DFT results

Pu<sub>2</sub>PaLi<sub>3</sub>Se<sub>6</sub> (C2/m) / DFT-r2SCAN / E<sub>f</sub>: -1.69 eV per atom
Bi<sub>3</sub>La<sub>6</sub>TeSe<sub>2</sub> (C2/m) / r²SCAN+rVV10 / E<sub>f</sub>: -1.70 eV per atom
FeIr (Pnma) / DFT-r2SCAN / E<sub>f</sub>: -0.08 eV per atom
Ti<sub>2</sub>Zr<sub>13</sub> (P-1) / DFT-r2SCAN / E<sub>f</sub>: 0.02 eV per atom
Rh<sub>5</sub>CsSe<sub>8</sub> (C2/m) / DFT-r2SCAN / E<sub>f</sub>: -0.63 eV per atom
Zn<sub>6</sub>Nb<sub>2</sub>Sc (P6/mmm) / DFT-r2SCAN / E<sub>f</sub>: -0.18 eV per atom
TiNa<sub>2</sub>KCl<sub>6</sub> (P1) / r²SCAN+U+rVV10 / E<sub>f</sub>: -2.03 eV per atom
MnTl<sub>2</sub>Cs<sub>2</sub>Cl<sub>6</sub> (C2/m) / r²SCAN+U+rVV10 / E<sub>f</sub>: -1.65 eV per atom
Sr3Ir4Zn2 (C2/m) / DFT-r2SCAN / E<sub>f</sub>: -0.38 eV per atom
IrCaGe<sub>3</sub> (I4mm) / DFT-r2SCAN / E<sub>f</sub>: -0.54 eV per atom
Ga<sub>6</sub>Fe<sub>6</sub>Tb (Immm) / DFT-r2SCAN / E<sub>f</sub>: -0.28 eV per atom
Mo<sub>2</sub>Bi<sub>3</sub>YO<sub>12</sub> (C2/c) / DFT-r2SCAN / E<sub>f</sub>: -2.12 eV per atom
ErLa<sub>2</sub>Rb<sub>3</sub>Se<sub>6</sub> (C2/m) / r²SCAN+rVV10 / E<sub>f</sub>: -2.06 eV per atom
CuTiHf<sub>2</sub> (P4/mmm) / DFT-r2SCAN / E<sub>f</sub>: -0.06 eV per atom
Ir5Ga6 (Immm) / DFT-r2SCAN / E<sub>f</sub>: -0.45 eV per atom
Pd<sub>2</sub>Se (C2/c) / DFT-r2SCAN / E<sub>f</sub>: -0.18 eV per atom